First-principles data

N diffusion along the Σ9 (114)[1-10] symmetric tilt grain boundary in bcc Ta; RPBE (remark: the same calculation in r2SCAN missed its lab check); segregation energy referenced to the solute's lowest-energy site in bulk Ta (negative values favor segregation) -0.49 eV